Simulation summary

LaLuO₃ (lanthanum lutetium oxide) (space group P3m1, #156), (112̄0) facet, 3.7 Å thick layer by HSE06@PBE → computed band gap 4.4 eV; vs observed: bulk LaLuO3 (perovskite, Pnma): optical gap 5.6 eV
TaNbAs₂ (tantalum niobium arsenide) (space group Pc, #7) by DFT (PBEsol) → B0 184 GPa
CaLaAsSe (space group R3m), neutral Ca vacancy, 28-atom cell by PBEsol+SOC (remark: doubtful: the moment doesn't fit the electron count, so bands are partly filled on this k-mesh) → M_tot per cell 1.775 μB, largest atomic spin magnetic moment 0.174 μB, largest single-atom μ_orb (magnitude) 0.017 μB
MgTaPt2 (space group P4/mmm), (110) surface, 10.1 Å film by HISS+SOC → E_vac − EF 4.6 eV